Calculated properties

| crystal | case | method | remark | result |
|---|---|---|---|---|
| amorphous In-Ga-Zn-O (In:Ga:Zn = 4:1:1) | In atom (bonded to 5 O; to 6 O without the defect; 2.76 Å from the defect) at an O vacancy holding one H (charge +1; as H on metal; the missing O was bonded to 4 In; nearest metals In at 2.1 Å, In at 2.2 Å, In at 2.3 Å, In at 2.8 Å and In at 3.8 Å) | HSE06 on r2SCAN geometries | such values missed their lab check, which had only other elements; a learned potential made the glass | C_Q (e²qQ/h) of ¹¹⁵In -201 MHz |
| amorphous In-Ga-Zn-O (In:Ga:Zn = 1:2:1) | In atom (with a share of the trapped electrons; neighbours O at 2.10, 2.12, 2.26 and 2.57 Å; nearest metal Ga at 2.72 Å; 1.48 Å from the defect) at an O vacancy with one H 3.3 Å away (charge -1; as H on metal; the missing O was bonded to 2 Ga and 1 Zn; the metals nearest to the vacant site are In at 1.5 Å, Ga at 1.8 Å, Zn at 2.1 Å, In at 3.2 Å and Ga at 3.3 Å) | DFT (r2SCAN) | such values missed their lab check, which had only other elements; a learned potential made the glass; metals trap two of the electrons, and in HSE06 such forms are almost never as stable as charge +1 | C_Q (e²qQ/h) of ¹¹⁵In -343 MHz; asymmetry η_Q of the quadrupole coupling tensor 0.64 |
| amorphous In-Ga mixed oxide with a molar In-to-Ga ratio of 2:1 | In atom (bonded to 5 O; to 6 O without the defect; 3.85 Å from the defect) at an O vacancy with one H 2.8 Å away (charge -1; as H on metal; the missing O was bonded to 2 In and 2 Ga; the metals nearest to the vacant site are In at 1.8 Å, Ga at 1.9 Å, In at 2.2 Å, Ga at 2.5 Å and Ga at 3.6 Å) | LAK on r2SCAN geometries | such values missed their lab check, which had only other elements; a learned potential made the glass; metals trap two of the electrons, and in HSE06 such forms are almost never as stable as charge +1; includes a lasting rearrangement of the glass | C_Q (e²qQ/h) of ¹¹⁵In 364 MHz |
| amorphous In-Ga-Zn-O (In:Ga:Zn = 2:1:3) | In atom (bonded to 6 O; 3.26 Å from the defect) at an O vacancy holding two H (charge 0; as two H on metals; the missing O was bonded to 4 In; nearest metals In at 2.2 Å, In at 2.3 Å, In at 2.4 Å, In at 2.8 Å and Zn at 3.0 Å) | DFT (r2SCAN) | such values missed their lab check, which had only other elements; a learned potential made the glass | C_Q (e²qQ/h) of ¹¹⁵In 281 MHz; asymmetry η_Q of the quadrupole coupling tensor 0.18 |